Computed values

Formula & System & Theory & Remark & Vertical distance from the sheet midplane [Å] \\
\hline
single Fe atom on freestanding 1H-MoTe$_{2}$ monolayer with an Te divacancy formed by removing the top and bottom Te atoms of one column & at its adsorption site & r2SCAN+rVV10 & this method missed its lab check & 1.72 \\